Relaxed structures from a DFT study of Cr on Mg's site in MgZn3Se4 (P-43m)

They can include metastable forms and reference structures, such as a clean host or a free molecule. Learned potentials proposed many of the starting structures, and made any amorphous part.

A periodic cell (CrMg11Se48Zn36, charge +1, atomic moments summing to 2.6 μB), relaxed in r2SCAN:
96
Lattice="5.7376 11.4751 5.7376 5.7376 5.7376 -11.4751 -5.7376 11.4751 -5.7376" pbc="T T T"
Zn 0.028 14.379 -14.341
Se 1.466 15.771 -12.939
Se 4.269 24.447 -12.94
Mg 0.022 11.501 -11.496
Zn 2.884 14.371 -11.466
Mg 0.003 17.238 -11.457
Zn 2.867 20.094 -11.477
Zn 2.873 8.618 -11.425
Se 4.273 10.033 -10.004
Se 1.475 12.97 -10.014
Se -1.462 15.766 -9.997
Se 4.266 15.78 -10.004
Se 1.472 18.709 -10.002
Se 7.23 18.692 -9.978
Se 4.268 21.499 -10.01
Zn -2.8 11.548 -8.667
Zn 5.697 8.613 -8.611
Zn -0.004 8.653 -8.592
Zn 2.867 11.503 -8.604
Zn 0.028 14.383 -8.61
Zn 5.72 14.358 -8.622
Zn 2.867 17.241 -8.6
Zn 8.604 17.189 -8.596
Zn 5.736 20.102 -8.604
Zn 2.872 22.973 -8.611
Zn 2.807 5.817 -8.542
Se 4.265 7.231 -7.185
Se 1.483 10.028 -7.206
Se 7.203 9.996 -7.236
Se -1.441 12.967 -7.213
Se 4.274 12.964 -7.208
Se 1.475 15.774 -7.197
Se 7.184 15.766 -7.202
Se 4.262 18.717 -7.205
Se 1.468 21.51 -7.216
Se 7.237 21.474 -7.201
Se 4.277 24.461 -7.232
Se 10.098 18.601 -7.095
Mg 5.747 11.485 -5.755
Zn -2.864 14.353 -5.784
Zn 8.583 14.372 -5.768
Zn 2.889 2.912 -5.744
Mg -0.009 5.751 -5.715
Zn -2.838 8.625 -5.709
Zn 2.869 8.645 -5.713
Mg 0.03 11.503 -5.739
Zn 2.871 14.363 -5.745
Mg -0.012 17.227 -5.727
Mg 5.713 17.241 -5.735
Zn 2.852 20.111 -5.745
Se -4.352 12.878 -4.361
Se 1.47 7.228 -4.264
Se -1.445 10.03 -4.277
Se 4.28 10.037 -4.264
Se 1.478 12.972 -4.266
Se 7.222 12.979 -4.283
Se -1.493 15.735 -4.273
Se 4.257 15.769 -4.27
Se 9.986 15.869 -4.263
Se 1.459 18.718 -4.251
Se 7.183 18.71 -4.262
Se 4.282 21.501 -4.291
Zn 0.046 2.868 -2.853
Zn -2.855 5.758 -2.86
Zn 2.879 5.765 -2.869
Zn 0.022 8.632 -2.854
Zn 5.735 8.628 -2.867
Zn -2.862 11.451 -2.879
Zn 2.879 11.503 -2.87
Zn 0.002 14.358 -2.87
Zn 5.726 14.368 -2.885
Zn 2.863 17.232 -2.867
Zn -0.026 20.106 -2.879
Se 1.475 4.292 -1.468
Se -1.465 7.239 -1.471
Se 4.272 7.231 -1.46
Se 1.479 10.041 -1.468
Se -1.489 12.951 -1.493
Se 4.271 12.976 -1.47
Se 1.468 15.761 -1.467
Se 7.19 15.757 -1.463
Se 4.257 18.712 -1.464
Se 1.5 21.584 -1.48
Mg 0.002 5.767 -0.003
Zn 2.861 8.626 -0.008
Mg 0.004 11.501 0.001
Mg 5.74 11.501 -0.016
Zn 2.869 14.361 0.002
Mg 0 17.228 0
Cr 0.02 22.848 0.007
Se 1.469 7.233 1.468
Se 4.277 10.032 1.463
Se 7.218 12.969 1.45
Se 4.277 15.728 1.502
Se 1.468 18.71 1.463
Zn 2.859 5.753 2.857

A periodic cell (CrMg5Se24Zn18, charge +2, net moment 2 μB), relaxed in HSE06:
48
Lattice="-5.7376 -5.7376 5.7376 -5.7376 5.7376 5.7376 -5.7376 0 -11.4751" pbc="T T T"
Zn -8.622 0.089 -8.585
Se -7.227 1.499 -7.168
Zn -8.57 -2.842 -5.813
Mg -5.754 0.009 -5.696
Zn -8.597 2.874 -5.649
Se -10.108 -4.356 -4.374
Se -7.232 -1.501 -4.279
Se -10.009 1.447 -4.275
Se -12.963 -1.449 -4.246
Zn -2.903 -0.08 -2.897
Zn -8.597 -0.018 -2.86
Zn -5.73 2.843 -2.852
Zn -11.38 2.873 -2.864
Zn -11.539 -2.846 -2.836
Se -7.224 -4.286 -1.504
Se -10 -1.513 -1.49
Se -4.31 -1.455 -1.463
Se -12.909 1.5 -1.503
Se -7.212 1.458 -1.467
Se -15.842 -1.343 -1.369
Se -10.02 4.299 -1.443
Zn -8.603 -2.908 -0.004
Mg -11.439 0.001 -0.033
Mg -5.772 0.003 0.027
Zn -8.604 2.856 -0.004
Se -1.378 -1.353 1.37
Se -7.19 4.299 1.438
Se -9.986 -4.285 1.495
Se -12.9 -1.457 1.456
Se -7.207 -1.513 1.483
Se -9.996 1.457 1.459
Se -4.302 1.5 1.496
Zn -5.67 -2.846 2.829
Zn -11.478 2.842 2.843
Zn -14.307 -0.081 2.888
Zn -8.611 -0.018 2.852
Zn -5.826 2.876 2.858
Se -4.247 -1.45 4.24
Se -9.977 -1.5 4.272
Se -7.199 1.448 4.267
Se -7.101 -4.358 4.368
Zn -8.614 2.872 5.639
Cr -5.742 -5.717 5.741
Mg -11.456 0.008 5.689
Mg -5.737 -0.009 5.734
Zn -8.638 -2.844 5.805
Se -9.983 1.498 7.165
Zn -8.587 0.089 8.579

A periodic cell (CrMg5Se24Zn18, charge +1, net moment 3 μB), relaxed in HSE06 with forces of up to 0.10 eV/Å left:
48
Lattice="-5.7376 -5.7376 5.7376 -5.7376 5.7376 5.7376 -5.7376 0 -11.4751" pbc="T T T"
Se -7.209 1.483 -7.182
Zn -8.606 -2.887 -5.791
Mg -5.744 -0.001 -5.71
Zn -8.577 2.9 -5.71
Se -10.092 -4.377 -4.387
Se -12.917 -1.469 -4.289
Se -7.236 -1.497 -4.292
Se -10.008 1.5 -4.286
Zn -11.497 -2.903 -2.892
Zn -8.61 -0.003 -2.883
Zn -2.881 -0.039 -2.86
Zn -11.435 2.923 -2.888
Zn -5.726 2.86 -2.851
Se -7.223 -4.28 -1.499
Se -10.007 -1.509 -1.508
Se -15.706 -1.354 -1.479
Se -4.312 -1.449 -1.462
Se -12.903 1.499 -1.509
Se -7.21 1.458 -1.468
Se -10.006 4.295 -1.456
Zn -8.607 -2.885 -0.003
Mg -11.441 0.004 -0.043
Mg -5.774 -0.001 0.037
Zn -8.602 2.865 -0.002
Se -9.992 -4.281 1.493
Se -7.208 -1.51 1.506
Se -12.898 -1.449 1.456
Se -1.493 -1.339 1.462
Se -9.999 1.459 1.461
Se -4.309 1.492 1.498
Se -7.2 4.299 1.453
Zn -11.483 2.857 2.847
Zn -5.715 -2.905 2.886
Zn -14.331 -0.042 2.853
Zn -8.603 -0.001 2.879
Zn -2.934 0.062 2.931
Zn -5.77 2.917 2.875
Se -9.979 -1.489 4.29
Se -4.293 -1.467 4.28
Se -7.199 1.5 4.28
Se -7.127 -4.375 4.388
Mg -11.467 0.009 5.71
Mg -5.737 0.028 5.735
Zn -8.624 2.906 5.701
Cr -5.731 5.621 5.726
Zn -8.61 -2.884 5.782
Se -9.995 1.488 7.18
Zn -8.535 0.061 8.535

A periodic cell (CrMg5Se24Zn18, net moment 4 μB), relaxed in HSE06:
48
Lattice="-5.7376 -5.7376 5.7376 -5.7376 5.7376 5.7376 -5.7376 0 -11.4751" pbc="T T T"
Se -7.229 1.483 -7.192
Zn -8.622 -2.921 -5.737
Mg -5.771 -0.004 -5.746
Zn -8.616 2.926 -5.745
Se -9.989 -4.357 -4.251
Se -7.227 -1.483 -4.286
Se -10.015 1.503 -4.287
Zn -11.464 -2.914 -2.886
Zn -14.281 0.016 -2.925
Zn -8.618 0.006 -2.89
Zn -2.911 -0.021 -2.918
Zn -11.478 2.921 -2.888
Se -10.012 -1.476 -1.49
Se -4.293 -1.456 -1.473
Se -12.913 1.479 -1.488
Se -7.204 1.46 -1.475
Se -10.009 4.276 -1.451
Se -7.179 -4.268 -1.443
Zn -8.605 -2.861 -0.003
Mg -11.46 0.003 -0.017
Mg -5.752 0.001 0.013
Zn -8.605 2.856 -0.004
Se -10.031 -4.268 1.437
Se -7.202 4.277 1.445
Se -12.919 -1.456 1.467
Se -7.198 -1.479 1.485
Se -1.49 -1.37 1.488
Se -10.004 1.459 1.47
Se -4.297 1.479 1.479
Zn -11.466 -2.871 2.871
Zn -5.743 -2.917 2.88
Zn -14.3 -0.021 2.911
Zn -8.591 0.004 2.884
Zn -2.927 0.019 2.917
Zn -11.481 2.866 2.86
Zn -5.731 2.921 2.879
Se -7.222 -4.358 4.246
Se -9.985 -1.482 4.281
Se -4.298 -1.495 4.297
Se -7.195 1.504 4.279
Zn -8.588 -2.919 5.729
Mg -11.441 -0.002 5.741
Mg -5.736 0.02 5.733
Zn -8.593 2.928 5.737
Cr -5.737 5.73 5.736
Se -7.172 -1.495 7.171
Se -9.979 1.484 7.186
Se -9.982 -1.372 9.979

A periodic cell (CrMg5Se24Zn18, charge -1, net moment 5 μB), relaxed in HSE06:
48
Lattice="-5.7376 -5.7376 5.7376 -5.7376 5.7376 5.7376 -5.7376 0 -11.4751" pbc="T T T"
Se -7.192 1.456 -7.221
Mg -5.73 0.001 -5.762
Zn -8.618 2.872 -5.78
Zn -8.627 -2.883 -5.722
Se -9.997 -4.261 -4.263
Se -7.189 -1.452 -4.279
Se -10.008 1.473 -4.275
Zn -11.456 -2.883 -2.894
Zn -5.734 -2.856 -2.863
Zn -8.608 0.001 -2.879
Zn -2.85 0.024 -2.858
Zn -11.51 2.876 -2.888
Zn -14.36 -0.034 -2.85
Se -7.193 -4.266 -1.456
Se -4.257 -1.467 -1.466
Se -10.014 -1.447 -1.459
Se -12.949 1.459 -1.459
Se -7.197 1.47 -1.471
Se -10.006 4.266 -1.48
Zn -8.604 -2.854 -0.004
Mg -11.49 0.005 0.005
Mg -5.721 0.004 -0.011
Zn -8.604 2.878 -0.005
Se -10.016 -4.268 1.447
Se -12.952 -1.469 1.46
Se -7.196 -1.446 1.453
Se -10.012 1.471 1.462
Se -4.261 1.457 1.452
Se -7.203 4.265 1.475
Zn -14.357 0.023 2.849
Zn -2.85 -0.034 2.845
Zn -11.472 -2.858 2.855
Zn -5.755 -2.882 2.889
Zn -8.602 0.002 2.871
Zn -5.7 2.874 2.881
Se -7.213 -4.262 4.258
Se -4.279 -1.465 4.277
Se -10.022 -1.45 4.274
Se -7.203 1.472 4.27
Se -4.273 4.265 4.271
Cr -5.736 -5.719 5.733
Zn -8.586 -2.883 5.715
Mg -5.738 0.003 5.736
Mg -11.48 0.004 5.757
Zn -8.591 2.874 5.773
Se -7.196 -1.465 7.193
Se -10.016 1.457 7.216
Se -7.201 4.267 7.198

A periodic cell (CrMg5Se24Zn18, charge +4), relaxed in HSE06:
48
Lattice="-5.7376 -5.7376 5.7376 -5.7376 5.7376 5.7376 -5.7376 0 -11.4751" pbc="T T T"
Se -7.009 -1.243 -10.196
Se -7.222 1.488 -7.158
Zn -8.486 -2.781 -5.861
Mg -5.761 0.005 -5.659
Zn -8.51 2.79 -5.546
Se -10.193 -4.416 -4.453
Se -7.236 -1.508 -4.255
Se -10.021 1.429 -4.283
Zn -2.999 -0.148 -2.973
Zn -11.591 -2.776 -2.755
Zn -8.59 -0.023 -2.848
Zn -11.279 2.803 -2.777
Zn -5.739 2.834 -2.841
Se -7.216 -4.268 -1.51
Se -9.973 -1.528 -1.494
Se -12.887 1.486 -1.49
Se -7.231 1.471 -1.475
Se -4.329 -1.442 -1.448
Se -10.024 4.325 -1.429
Zn -8.606 -2.935 -0.003
Mg -11.383 -0.005 -0.028
Mg -5.83 -0.007 0.02
Zn -8.602 2.851 -0.002
Se -12.882 -1.44 1.442
Se -7.186 4.328 1.426
Se -9.997 -4.269 1.503
Se -7.237 -1.53 1.49
Se -9.977 1.47 1.468
Se -4.327 1.485 1.48
Zn -5.617 -2.775 2.744
Zn -8.619 -0.022 2.843
Zn -11.471 2.831 2.832
Zn -5.926 2.804 2.768
Zn -14.214 -0.149 2.969
Zn -2.967 0.172 2.962
Se -9.977 -1.504 4.249
Se -4.239 -1.468 4.236
Se -7.186 1.431 4.274
Se -7.023 -4.418 4.453
Zn -8.689 2.796 5.542
Cr -5.742 -5.696 5.74
Mg -11.45 0.01 5.655
Mg -5.732 -0.034 5.729
Zn -8.727 -2.778 5.855
Se -7.226 -1.463 7.225
Se -9.983 1.489 7.154
Zn -8.494 0.172 8.496
Se -10.212 -1.232 10.199

A periodic cell (CrMg5Se24Zn18, charge +4), relaxed in HSE06:
48
Lattice="-5.7376 -5.7376 5.7376 -5.7376 5.7376 5.7376 -5.7376 0 -11.4751" pbc="T T T"
Se -7.107 -1.361 -10.103
Se -7.241 1.502 -7.175
Zn -8.575 -2.845 -5.832
Cr -11.474 -5.73 -5.732
Mg -5.758 0.015 -5.698
Zn -8.608 2.867 -5.651
Se -10.108 -4.345 -4.382
Se -7.249 -1.517 -4.255
Se -10.011 1.444 -4.27
Zn -11.558 -2.87 -2.858
Zn -8.612 -0.008 -2.873
Zn -2.845 -0.05 -2.85
Zn -11.374 2.873 -2.863
Zn -5.767 2.858 -2.843
Se -7.237 -4.27 -1.536
Se -10.007 -1.545 -1.507
Se -4.299 -1.453 -1.467
Se -12.907 1.511 -1.509
Se -7.234 1.453 -1.456
Se -10.012 4.311 -1.449
Zn -8.596 -2.909 -0.013
Mg -11.444 -0.009 -0.039
Mg -5.779 -0.016 0.035
Zn -8.603 2.886 -0.001
Se -7.198 4.314 1.44
Se -9.976 -4.269 1.54
Se -12.913 -1.457 1.464
Se -7.224 -1.549 1.51
Se -9.983 1.453 1.455
Se -4.303 1.502 1.499
Zn -5.646 -2.859 2.849
Zn -14.351 -0.049 2.842
Zn -11.439 2.859 2.828
Zn -8.604 -0.01 2.862
Zn -2.881 0.063 2.877
Zn -5.826 2.873 2.853
Se -4.242 -1.442 4.239
Se -9.964 -1.517 4.267
Se -7.203 1.448 4.256
Se -7.094 -4.347 4.377
Zn -8.598 2.87 5.641
Mg -11.443 0.019 5.692
Mg -5.74 -0.004 5.731
Zn -8.631 -2.862 5.814
Se -7.235 -1.446 7.23
Se -9.967 1.511 7.168
Zn -8.59 0.071 8.59
Se -10.102 -1.349 10.101

A periodic cell (CrMg5Se24Zn18, charge +4, net moment 4 μB), relaxed in HSE06:
48
Lattice="-5.7376 -5.7376 5.7376 -5.7376 5.7376 5.7376 -5.7376 0 -11.4751" pbc="T T T"
Zn -8.628 0.063 -8.582
Se -7.238 1.509 -7.172
Zn -8.586 -2.853 -5.83
Mg -5.77 0.012 -5.688
Zn -8.604 2.877 -5.653
Se -10.105 -4.357 -4.381
Se -7.259 -1.518 -4.259
Se -10.006 1.458 -4.268
Se -12.956 -1.445 -4.249
Zn -11.545 -2.87 -2.859
Zn -2.87 -0.071 -2.856
Zn -8.612 0 -2.871
Zn -11.389 2.885 -2.872
Zn -5.75 2.854 -2.837
Se -7.242 -4.28 -1.528
Se -9.994 -1.538 -1.509
Se -4.324 -1.454 -1.463
Se -12.911 1.512 -1.515
Se -7.221 1.455 -1.456
Se -15.827 -1.35 -1.378
Se -10.017 4.308 -1.44
Mg -11.439 -0.001 -0.063
Zn -8.599 -2.905 -0.001
Cr -0.004 -0.003 0.003
Zn -8.608 2.878 -0.008
Mg -5.772 0 0.054
Se -1.39 -1.362 1.378
Se -7.206 4.304 1.433
Se -9.976 -4.278 1.527
Se -12.888 -1.454 1.464
Se -7.216 -1.538 1.504
Se -9.991 1.452 1.457
Se -4.297 1.516 1.509
Zn -5.655 -2.865 2.846
Zn -14.342 -0.073 2.848
Zn -11.457 2.854 2.828
Zn -8.59 -0.003 2.861
Zn -5.817 2.889 2.865
Se -4.253 -1.444 4.243
Se -9.949 -1.515 4.26
Se -7.2 1.458 4.26
Se -7.101 -4.358 4.37
Zn -8.607 2.873 5.64
Mg -11.439 0.01 5.684
Mg -5.735 0.008 5.733
Zn -8.619 -2.859 5.816
Se -9.972 1.504 7.165
Zn -8.578 0.068 8.572

A periodic cell (CrMg5Se24Zn18, charge +2, net moment 2 μB), relaxed in DD-RSH-CAM:
48
Lattice="-5.7376 -5.7376 5.7376 -5.7376 5.7376 5.7376 -5.7376 0 -11.4751" pbc="T T T"
Zn -8.627 0.09 -8.579
Se -7.218 1.486 -7.161
Zn -8.56 -2.836 -5.817
Mg -5.754 0.009 -5.693
Zn -8.592 2.869 -5.65
Se -10.084 -4.335 -4.352
Se -7.224 -1.492 -4.281
Se -12.953 -1.445 -4.257
Se -10.013 1.439 -4.282
Zn -2.912 -0.083 -2.906
Zn -8.596 -0.014 -2.858
Zn -5.732 2.845 -2.852
Zn -11.375 2.865 -2.856
Zn -11.543 -2.839 -2.827
Se -7.214 -4.288 -1.496
Se -10.003 -1.504 -1.482
Se -4.319 -1.448 -1.455
Se -12.903 1.487 -1.496
Se -7.206 1.454 -1.46
Se -15.83 -1.358 -1.38
Se -10.027 4.306 -1.434
Zn -8.604 -2.908 -0.005
Mg -11.436 0 -0.032
Mg -5.775 0.003 0.026
Zn -8.603 2.858 -0.004
Se -12.892 -1.451 1.447
Se -1.395 -1.376 1.387
Se -7.182 4.305 1.429
Se -9.995 -4.287 1.487
Se -7.206 -1.504 1.475
Se -10.002 1.453 1.451
Se -4.309 1.487 1.488
Zn -5.665 -2.839 2.818
Zn -11.476 2.843 2.843
Zn -14.297 -0.085 2.896
Zn -8.612 -0.014 2.851
Zn -5.825 2.872 2.853
Se -7.124 -4.337 4.344
Se -9.985 -1.491 4.275
Se -4.257 -1.445 4.251
Se -7.192 1.44 4.271
Zn -8.622 2.863 5.634
Cr -5.745 -5.712 5.744
Mg -11.456 0.008 5.687
Mg -5.737 -0.007 5.734
Zn -8.647 -2.838 5.808
Se -9.99 1.486 7.158
Zn -8.584 0.085 8.575

A periodic cell (CrMg5Se24Zn18, charge +1, net moment 3 μB), relaxed in DD-RSH-CAM:
48
Lattice="-5.7376 -5.7376 5.7376 -5.7376 5.7376 5.7376 -5.7376 0 -11.4751" pbc="T T T"
Se -7.198 1.475 -7.175
Zn -8.603 -2.885 -5.788
Mg -5.742 -0.002 -5.708
Zn -8.571 2.895 -5.709
Se -10.092 -4.373 -4.381
Se -12.909 -1.466 -4.297
Se -7.228 -1.489 -4.296
Se -10.014 1.494 -4.292
Zn -11.495 -2.898 -2.886
Zn -8.609 0 -2.882
Zn -2.884 -0.035 -2.863
Zn -11.432 2.916 -2.879
Zn -5.727 2.86 -2.852
Se -7.214 -4.284 -1.491
Se -10.01 -1.499 -1.499
Se -15.695 -1.366 -1.497
Se -4.319 -1.442 -1.457
Se -12.895 1.489 -1.497
Se -7.206 1.453 -1.462
Se -10.011 4.302 -1.448
Zn -8.607 -2.885 -0.003
Mg -11.438 0.003 -0.04
Mg -5.777 -0.003 0.034
Zn -8.602 2.865 -0.001
Se -7.196 4.306 1.446
Se -10.001 -4.285 1.485
Se -7.205 -1.5 1.497
Se -12.891 -1.442 1.451
Se -1.502 -1.348 1.478
Se -10.004 1.454 1.455
Se -4.316 1.483 1.486
Zn -11.482 2.857 2.848
Zn -5.717 -2.9 2.88
Zn -14.328 -0.037 2.856
Zn -8.603 0.002 2.878
Zn -2.942 0.071 2.94
Zn -5.773 2.91 2.866
Se -9.987 -1.481 4.294
Se -4.301 -1.464 4.287
Se -7.194 1.494 4.286
Se -7.127 -4.372 4.382
Mg -11.469 0.008 5.708
Mg -5.737 0.027 5.735
Zn -8.63 2.902 5.701
Cr -5.73 5.611 5.726
Zn -8.613 -2.882 5.78
Se -10.006 1.48 7.172
Zn -8.527 0.07 8.526

A periodic cell (CrMg5Se24Zn18, net moment 4 μB), relaxed in DD-RSH-CAM with forces of up to 0.11 eV/Å left:
48
Lattice="-5.7376 -5.7376 5.7376 -5.7376 5.7376 5.7376 -5.7376 0 -11.4751" pbc="T T T"
Se -7.219 1.474 -7.187
Zn -8.612 -2.911 -5.738
Mg -5.769 -0.005 -5.745
Zn -8.607 2.917 -5.742
Se -7.216 -1.473 -4.289
Se -10.019 1.495 -4.291
Se -9.97 -4.332 -4.233
Zn -11.463 -2.904 -2.876
Zn -14.274 0.019 -2.931
Zn -8.617 0.008 -2.889
Zn -2.918 -0.02 -2.925
Zn -11.476 2.911 -2.88
Se -10.015 -1.465 -1.479
Se -4.301 -1.451 -1.468
Se -12.906 1.468 -1.477
Se -7.199 1.453 -1.47
Se -7.17 -4.271 -1.435
Se -10.014 4.281 -1.442
Zn -8.605 -2.86 -0.003
Mg -11.459 0.002 -0.014
Mg -5.753 0 0.01
Zn -8.605 2.853 -0.004
Se -10.04 -4.271 1.428
Se -7.197 4.281 1.437
Se -12.91 -1.451 1.462
Se -7.195 -1.468 1.474
Se -1.509 -1.398 1.507
Se -10.009 1.453 1.465
Se -4.304 1.469 1.468
Zn -11.466 -2.872 2.872
Zn -5.743 -2.906 2.87
Zn -14.292 -0.021 2.919
Zn -8.592 0.006 2.883
Zn -2.934 0.022 2.923
Zn -11.48 2.865 2.858
Zn -5.734 2.911 2.871
Se -7.24 -4.333 4.227
Se -9.995 -1.471 4.284
Se -4.307 -1.49 4.306
Se -7.19 1.496 4.283
Zn -8.598 -2.91 5.729
Mg -11.443 -0.003 5.741
Mg -5.736 0.022 5.733
Zn -8.602 2.918 5.734
Cr -5.737 5.729 5.736
Se -7.163 -1.491 7.163
Se -9.989 1.474 7.181
Se -9.963 -1.399 9.96

A periodic cell (CrMg5Se24Zn18, charge -1, net moment 5 μB), relaxed in DD-RSH-CAM:
48
Lattice="-5.7376 -5.7376 5.7376 -5.7376 5.7376 5.7376 -5.7376 0 -11.4751" pbc="T T T"
Se -7.185 1.449 -7.213
Mg -5.729 -0.001 -5.762
Zn -8.613 2.868 -5.777
Zn -8.62 -2.877 -5.722
Se -7.179 -1.444 -4.284
Se -10.011 1.465 -4.279
Se -9.983 -4.247 -4.249
Zn -11.456 -2.876 -2.888
Zn -5.735 -2.858 -2.864
Zn -14.354 -0.03 -2.855
Zn -8.607 0.001 -2.878
Zn -2.855 0.024 -2.863
Zn -11.507 2.872 -2.883
Se -4.265 -1.463 -1.463
Se -12.941 1.453 -1.451
Se -7.192 1.463 -1.466
Se -10.009 4.27 -1.472
Se -7.185 -4.273 -1.449
Se -10.019 -1.439 -1.449
Zn -8.604 -2.856 -0.005
Mg -11.49 0.004 0.007
Mg -5.721 0.004 -0.014
Zn -8.604 2.874 -0.005
Se -10.024 -4.274 1.439
Se -7.192 -1.438 1.442
Se -4.269 1.45 1.444
Se -12.943 -1.465 1.457
Se -10.017 1.464 1.457
Se -7.2 4.269 1.467
Zn -11.471 -2.86 2.857
Zn -5.755 -2.875 2.882
Zn -14.352 0.024 2.854
Zn -8.603 0.002 2.87
Zn -2.856 -0.03 2.85
Zn -5.703 2.87 2.876
Se -7.227 -4.247 4.244
Se -4.286 -1.457 4.285
Se -10.032 -1.442 4.279
Se -7.199 1.464 4.274
Se -4.258 4.251 4.257
Cr -5.736 -5.722 5.734
Zn -8.592 -2.877 5.715
Mg -5.738 0.006 5.736
Mg -11.482 0.002 5.758
Zn -8.596 2.869 5.769
Se -7.189 -1.458 7.185
Se -10.024 1.451 7.209
Se -7.216 4.253 7.213

A periodic cell (CrMg5Se24Zn18, charge +4), relaxed in DD-RSH-CAM:
48
Lattice="-5.7376 -5.7376 5.7376 -5.7376 5.7376 5.7376 -5.7376 0 -11.4751" pbc="T T T"
Se -7.001 -1.237 -10.208
Se -7.215 1.477 -7.152
Zn -8.481 -2.78 -5.863
Mg -5.761 0.006 -5.655
Zn -8.511 2.791 -5.545
Se -10.204 -4.434 -4.464
Se -7.231 -1.499 -4.259
Se -10.03 1.422 -4.292
Zn -3.001 -0.152 -2.975
Zn -11.594 -2.776 -2.751
Zn -8.591 -0.018 -2.849
Zn -11.278 2.803 -2.777
Zn -5.741 2.838 -2.843
Se -7.209 -4.273 -1.504
Se -9.978 -1.52 -1.488
Se -12.88 1.475 -1.483
Se -7.226 1.47 -1.468
Se -4.338 -1.433 -1.438
Se -10.035 4.335 -1.421
Zn -8.606 -2.934 -0.003
Mg -11.378 -0.003 -0.027
Mg -5.835 -0.005 0.019
Zn -8.603 2.861 -0.002
Se -12.874 -1.43 1.432
Se -7.174 4.338 1.419
Se -10.004 -4.274 1.497
Se -7.232 -1.522 1.483
Se -9.982 1.469 1.461
Se -4.333 1.474 1.473
Zn -5.614 -2.775 2.74
Zn -8.617 -0.017 2.843
Zn -11.468 2.836 2.835
Zn -5.928 2.803 2.768
Zn -14.212 -0.153 2.971
Zn -2.969 0.17 2.964
Se -4.248 -1.466 4.245
Se -9.982 -1.495 4.253
Se -7.178 1.424 4.283
Se -7.009 -4.435 4.462
Zn -8.69 2.797 5.541
Cr -5.742 -5.701 5.74
Mg -11.45 0.01 5.651
Mg -5.733 -0.036 5.73
Zn -8.732 -2.777 5.857
Se -9.99 1.479 7.147
Se -7.218 -1.462 7.216
Zn -8.493 0.17 8.495
Se -10.22 -1.228 10.211

A periodic cell (CrMg5Se24Zn18, charge +4), relaxed in DD-RSH-CAM:
48
Lattice="-5.7376 -5.7376 5.7376 -5.7376 5.7376 5.7376 -5.7376 0 -11.4751" pbc="T T T"
Se -7.239 1.491 -7.177
Zn -8.568 -2.84 -5.83
Mg -5.76 0.015 -5.715
Zn -8.614 2.875 -5.668
Se -10.096 -4.333 -4.386
Se -7.232 -1.505 -4.254
Se -10.012 1.427 -4.286
Se -12.886 4.321 -4.318
Zn -11.552 -2.883 -2.871
Zn -8.612 -0.013 -2.866
Zn -2.844 -0.036 -2.856
Zn -14.324 0.053 -2.877
Zn -11.344 2.854 -2.85
Zn -5.777 2.865 -2.847
Se -7.224 -4.266 -1.532
Se -10.025 -1.535 -1.5
Se -4.298 -1.435 -1.453
Se -12.9 1.502 -1.499
Se -15.838 -1.35 -1.372
Se -7.228 1.45 -1.445
Se -10.007 4.325 -1.446
Zn -8.598 -2.912 -0.021
Mg -11.439 -0.005 -0.031
Mg -5.782 -0.015 0.037
Cr -0.027 -0.007 0.022
Zn -8.593 2.898 0.005
Se -12.908 -1.45 1.448
Se -9.982 1.453 1.445
Se -7.182 4.331 1.438
Se -9.999 -4.275 1.528
Se -7.222 -1.543 1.498
Se -4.31 1.496 1.49
Zn -5.639 -2.852 2.84
Zn -14.341 -0.039 2.833
Zn -11.419 2.866 2.833
Zn -8.603 -0.012 2.858
Zn -2.901 0.062 2.889
Zn -5.809 2.887 2.862
Se -9.978 -1.498 4.273
Se -4.26 -1.439 4.258
Se -7.187 1.439 4.256
Se -7.1 -4.327 4.359
Zn -8.601 2.85 5.629
Mg -11.445 0.027 5.69
Mg -5.752 -0.008 5.736
Zn -8.635 -2.87 5.798
Se -7.234 -1.446 7.223
Se -9.969 1.496 7.171

A periodic cell (CrMg5Se24Zn18, charge +4, net moment 4 μB), relaxed in DD-RSH-CAM:
48
Lattice="-5.7376 -5.7376 5.7376 -5.7376 5.7376 5.7376 -5.7376 0 -11.4751" pbc="T T T"
Se -7.23 1.501 -7.167
Zn -8.585 -2.853 -5.83
Mg -5.772 0.01 -5.692
Zn -8.608 2.882 -5.662
Se -10.097 -4.346 -4.383
Se -7.255 -1.515 -4.256
Se -12.947 -1.442 -4.259
Se -10.008 1.454 -4.276
Zn -11.542 -2.878 -2.866
Zn -2.86 -0.062 -2.852
Zn -8.615 0.002 -2.867
Zn -11.378 2.874 -2.861
Zn -5.763 2.858 -2.83
Se -7.239 -4.284 -1.524
Se -10.008 -1.535 -1.501
Se -4.326 -1.447 -1.46
Se -12.906 1.503 -1.505
Se -15.819 -1.349 -1.384
Se -7.22 1.446 -1.448
Se -10.02 4.322 -1.437
Mg -11.441 -0.002 -0.058
Zn -8.601 -2.905 0.004
Cr -0.016 -0.013 0.014
Zn -8.605 2.887 -0.012
Mg -5.774 -0.003 0.052
Se -1.421 -1.397 1.409
Se -9.989 1.444 1.448
Se -7.198 4.317 1.424
Se -9.993 -4.287 1.524
Se -7.211 -1.534 1.497
Se -12.886 -1.449 1.458
Se -4.302 1.509 1.494
Zn -5.656 -2.863 2.847
Zn -14.35 -0.063 2.833
Zn -11.44 2.856 2.821
Zn -8.583 0.003 2.862
Zn -2.901 0.071 2.901
Zn -5.806 2.897 2.864
Se -9.952 -1.507 4.265
Se -4.262 -1.443 4.253
Se -7.186 1.459 4.261
Se -7.102 -4.349 4.361
Zn -8.615 2.862 5.631
Mg -11.433 0.016 5.685
Mg -5.734 0.008 5.733
Zn -8.611 -2.867 5.809
Se -9.978 1.496 7.163
Zn -8.577 0.067 8.572
